{"compound": "diamond cubic Si", "system": "pair made of a substitutional S dopant and a N interstitial, charge 0, spin 1/2, about Cs symmetry, nucleus: Si with 1 S at 2.30 Å and 3 Si at 2.34 to 2.35 Å, 3.9 Å from the atom with the most spin", "method": "r²SCAN on HSE06 geometries", "remark": "the cell is far too small for this state; the isotropic part lacks core polarization", "²⁹Si isotropic hyperfine coupling constant [MHz]": -24.7, "²⁹Si anisotropic HFCC A_aniso (A∥ = A_iso + 2A_aniso) [MHz]": -6.85}
{"compound": "β-N4Si3", "system": "Pd substituting for Si, charge 0, spin 1, about C1 symmetry, nucleus: Si with 4 N at 1.68 to 1.74 Å, 3.07 Å from the atom with the most spin", "method": "PBEsol on HSE06 geometries", "remark": "the ground state is unsure; the isotropic part lacks core polarization", "²⁹Si isotropic hyperfine coupling constant [MHz]": -0.05, "²⁹Si anisotropic HFCC A_aniso (A∥ = A_iso + 2A_aniso) [MHz]": -0.52}
{"compound": "4H-SiC", "space_group": "P63mc", "system": "S on C's site next to Ti on Si's site, 4H polytype, charge +1, spin 1/2, on the quasi-cubic site of C and the quasi-cubic site of Si, about Cs symmetry, nucleus: Si with 3 C at 1.84 to 1.85 Å and 1 S at 2.17 Å, 3.78 Å from the atom with the most spin, mean of 2 alike", "method": "DD-PBE0 on HSE06 geometries", "remark": "not fully relaxed; the isotropic part lacks core polarization", "²⁹Si isotropic hyperfine coupling constant [MHz]": -17.7, "²⁹Si anisotropic HFCC A_aniso (A∥ = A_iso + 2A_aniso) [MHz]": -1.46}
{"compound": "quartz (O2Si)", "space_group": "P3_221, no. 154", "system": "pair made of Al substituting for Si and S substituting for O, charge +2, spin 1/2, about C1 symmetry, nucleus: Si with 3 O at 1.58 to 1.59 Å and 1 S at 2.35 Å, 2.35 Å from the atom with the most spin", "method": "r²SCAN on HSE06 geometries", "remark": "the isotropic part lacks core polarization", "²⁹Si isotropic hyperfine coupling constant [MHz]": 23.1, "²⁹Si anisotropic HFCC A_aniso (A∥ = A_iso + 2A_aniso) [MHz]": 0.95}